Simulation summary

Calculations on trigonal ordered Na0.5Li0.5Te [P3m1, no. 156] with PBE+D3(BJ) (remark: doubtful: it includes the strain energy of another functional's geometry) yield a formation enthalpy of -0.7 eV per atom.